Li2B (Cmcm)
functional: r2SCAN
hyperbolic window width ΔE: 0.00 eV
CIELAB chroma: 6
L* value: 78
CIELAB red–green component: 3
yellowness (b*): 5
plasma energy (minimum over polarisation directions): 2.68 eV